Calculated properties

| formula | case | method | remark | result |
|---|---|---|---|---|
| reaction [CH3][N]1[SiH2]2[N]([CH3])[C]12[CH3]* → cyclo[C(CH3)N(CH3)SiH2N(CH3)]* on Ni/Si-terminated NiSi(010) (axes b < a < c) | - | harmonic transition-state theory on rev-vdW-DF2 | this method missed its lab check on barriers; a bond is so stretched that an adsorbate may be little more than its pieces; further bonds break past the saddle | log10 of the forward rate constant in s⁻¹ (200 °C) 8.2; log10 of the forward rate constant in s⁻¹ (300 °C) 9.1; log10 of the forward rate constant in s⁻¹ (400 °C) 9.8 |
| VCl3 + NiPr2 dissociation channel of the isolated VCl3(NiPr2) molecule | - | B2GP-PLYP-D3(BJ)//ωB97X-D3(BJ) | not checked against measurements; spin-contaminated | bond dissociation energy at 0 K 2.38 eV |
| near-interface Ga vacancy, SiO2 on (1-100) GaN | 1.5 Å deep in GaN, measured from interface 2, 4-fold coordinated by N | HSE06 | one site in one model; the defect moves or rebonds away from this site; this method missed its lab check | transition level above valence band of GaN (+3/+1) 0.73 eV; transition level below conduction band of GaN (+3/+1) 2.48 eV; transition level above valence band of amorphous SiO2 (+3/+1) 2.01 eV; transition level below conduction band of amorphous SiO2 (+3/+1) 5.47 eV; transition level above valence band of GaN (+1/0) 0.90 eV; transition level below conduction band of GaN (+1/0) 2.31 eV |
| IrCp(CO)2 adsorbed on Ir(111) precovered with 5.6 CO per nm² | surface cell area 1.61 nm² | optB88-vdW//rev-vdW-DF2 | the same calculation in rev-vdW-DF2 missed its lab check on clean surfaces; an adsorbate's ring lies on the surface, and has nearly left its metal | adsorption energy (negative if bound) -2.41 eV; change in adsorption energy from the clean surface (positive if weaker) 1.04 eV |
| amorphous In-Ga oxide (In:Ga = 1:1) | O atom (bonded to 2 In and 2 Ga; to 1 In and 2 Ga without the defect; 3.20 Å from the defect) at an O vacancy (charge +2; the missing O was bonded to 1 In and 2 Ga; nearest metals Ga at 1.9 Å, Ga at 2.1 Å, In at 2.4 Å, In at 3.4 Å and In at 3.6 Å) | r2SCAN | not checked against measurements; a learned potential made the glass; without the cell's charged background, about 0.2 eV higher per unit of positive charge; with the core hole its sign may differ | initial-state O 1s binding-energy shift (relative to its element's mean in the defect-free film) 0.49 eV; initial-state O 1s binding-energy shift (relative to the same atom without the defect) 0.47 eV |
| first intermediate in the aqueous cleavage of the Si-N bond of Si(NH2)F2-NHSiH3 (a cluster model of silicon nitride) by F⁻ with NH4⁺ | 3 further explicit waters, etchant at 1 mol/L, its parts already together, associative path; at this point: adduct | ωB97M-V/SMD//B3LYP-D4 | - | Si-N Wiberg bond order (bond to the leaving group) 0.77; intrinsic atomic orbital charge on the central Si 1.90 e; intrinsic atomic orbital charge on the leaving N -1.19 e |
| splitting of surface-bound Si2H6 into adsorbed SiH3SiH2 and one hydrogen adatom on the silicon-terminated (112) face of tetragonal WSi2 precovered with 8.0 chlorine atoms per square nanometer | surface cell area 1.24 nm² | harmonic transition-state theory on r2SCAN+rVV10//rev-vdW-DF2 | the same calculation in rev-vdW-DF2 missed its lab check on clean surfaces' barriers; the surface itself rearranges; the layer rearranges into a lower form than its reference; the layer rearranges into a higher form than its reference, and a lower one may exist; the layer has a lower arrangement that the search missed; the saddle has no imaginary mode on a rigid slab; may include a further rebuilding of the surface | log10 of the backward rate constant in s⁻¹ (300 °C, per site at unit coverages) 10.9 |
| amorphous indium-gallium oxide (2:1 In:Ga) | Ga atom (bonded to 5 O at 1.84 to 2.08 Å), pristine structure from quench run 6 | LAK on r2SCAN geometries | such values missed their lab check; a learned potential made the glass | quadrupole coupling C_Q of ⁷¹Ga 10.4 MHz |
| c-diindium trioxide | Ga_In-Ga_In pair, charge +1, spin 1/2, on the In site with 6 O at a mean 2.18 Å and the In site with 6 O at a mean 2.19 Å, about C1 symmetry, nucleus: Ga with 6 O at 1.97 to 2.09 Å, part of the defect, 2.08 Å from the atom with the most spin | r2SCAN on HSE06 geometries | - | quadrupole coupling eQVzz/h of ⁶⁹Ga 12.9 MHz; net spin on the atom (in its Voronoi cell) -0.008 electrons |
| reaction Cu(P(CH3)3)(acac)* → Cu(CH3C(O)CHC(CH2)O)(P(CH3)3)* + H* on Al-terminated θ-CuAl2(001) precovered with 1.6 acac per nm² | 1.83 nm² cell, acac: acetylacetonate | rev-vdW-DF2 | the surface itself rearranges | C-H distance in the transition state (breaking bond) 1.68 Å; magnitude of the transition state's imaginary frequency (rigid slab) 1232 cm-1; net Bader charge on the adsorbate in the transition state -3.72 e; zero-point correction to the forward barrier -0.20 eV |
| Ag diffusion along the symmetric tilt grain boundary of hcp Ru with boundary plane (11-22) and tilt axis [1-100] | - | PBEsol | the same calculation in r2SCAN missed its lab check | activation energy including any defect formation (along [1-100]) 4.31 eV; activation energy including any defect formation (along [11-2-3]) 3.74 eV; activation energy in the easiest direction minus the bulk's -1.37 eV; activation energy in the easiest direction minus the bulk's, plus the segregation energy -1.83 eV |
| bare C54-phase TiSi2(001) | Cl atom (bonded to Ti of the surface) of reacted SiH3Cl (split into SiH3 (on Si and Ti) and Cl (on Ti)), adsorption density 0.64 nm⁻² | r2SCAN ΔSCF on r2SCAN+rVV10 geometries | not checked against measurements; the thin slab distorts; the surface is metastable, as it has a lower form; other products may be lower | core-level Cl 2p3/2 binding-energy shift (relative to Cl bonded to Si in gaseous SiH3Cl, after adding the adsorbate-free surface's work function) -4.49 eV; initial-state part of the Cl 2p3/2 shift (relative to Cl bonded to Si in gaseous SiH3Cl, after adding the adsorbate-free surface's work function) -1.37 eV; final-state (screening) part of the Cl 2p3/2 shift (relative to Cl bonded to Si in gaseous SiH3Cl, after adding the adsorbate-free surface's work function) -3.12 eV |
| the aqueous cleavage of the Ge-Ge bond of GeH(GeH3)(OH)-GeH3 (a cluster model of germanium) by water (helped by NH3) | 3 further explicit waters, etchant at 1 mol/L, associative path | ωB97M-V/SMD//B3LYP-D4 | this method missed its lab check | Gibbs energy of the reactant complex relative to the separated reactants (25 °C) 19.7 kJ/mol; Gibbs energy of the first intermediate relative to the separated reactants (adduct, 25 °C) 59.4 kJ/mol; Gibbs energy of the second transition state relative to the separated reactants (Ge-Ge breaks, 25 °C) 104.4 kJ/mol; Gibbs energy of the second intermediate relative to the separated reactants (with the bond broken and a new group on the center, 25 °C) 84.7 kJ/mol; Gibbs energy of the third transition state relative to the separated reactants (H transfer, 25 °C) 116.0 kJ/mol; Gibbs energy of the product complex relative to the separated reactants (25 °C) 13.8 kJ/mol |
| gas-phase dissociative ionization e⁻ + Cr(CO)4(CNMe) → Cr(CO)4 + CNMe⁺ + 2 e⁻ | CNMe: methyl isocyanide | r2SCAN-D4//ωB97X-D3(BJ) | - | thermochemical threshold energy at 0 K 13.09 eV |
| single O atom inserted into amorphous Ti42Si8N50 | in one cell, at the most stable site, with nearby atoms Si 1.67, Ti 2.08, Ti 2.23 Å away, without zero-point energy | r2SCAN | not checked against measurements; the glass itself settled at a site, which makes this unsure; a most stable site has a host atom moved to another place, and a lower one may have been missed; a learned potential made the glass | solution energy at the most stable site (per atom, from triplet O2 gas) -5.23 eV |
| V_O + S near the interface of a-Al2O3 on a-SiO2 | 0.6 angstroms inside the Al2O3 (amorphous) from interface 1 | HSE06 | one site in one model; the glass itself may hold the carrier; includes a wider rearrangement of the stack; its depth differs with its charge; this method missed its lab check | transition level above valence band of amorphous Al2O3 (+3/+2) 0.32 eV |